Calculated properties

crystal, system, functional, remark, reaction energy of formation from gaseous NH3 and gaseous H2 [eV]
NH2NH adsorbed on Ru(0001) precovered with 1.3 dmbd per nm², "1.59 nm² cell, dmbd: 2,3-dimethylbutadiene", RPBE//rev-vdW-DF2, the same calculation in rev-vdW-DF2 missed its lab check on clean surfaces, 1.35